Computed values

We ran HISS on an unsaturated bond on a Si atom bonded to three O atoms, close to the interface of SiO2 on Si0.75Ge0.25(001) strained to match Si (3.6 Å into the amorphous SiO2 from interface 2, total charge 0, reaction: Si• + NH3 → Si-NH2 + H) (remark: one path at one site in one model; the bonds that change differ from those named; the products have a lower arrangement; not checked against measurements) and found that its FS energy referenced to the separated reactants, neutral dangling bond and gas-phase NH3 is -0.19 eV.